Calculated properties

Compound, System, Functional, Remark, C_Q(¹¹⁵In) [MHz]
underdense amorphous InGaZnO4 of density 5.24 g/cm³, "In atom (bonded to 5 O; to 6 O without the defect; 2.35 Å from the defect) at an O vacancy (charge +2; the missing O was bonded to 2 In and 1 Ga; nearest metals In at 2.4 Å, Ga at 2.5 Å, In at 2.6 Å, Ga at 3.2 Å and In at 3.4 Å)", HSE06 on r²SCAN geometries, "such values missed their lab check, which had only other elements; a learned potential made the glass", 97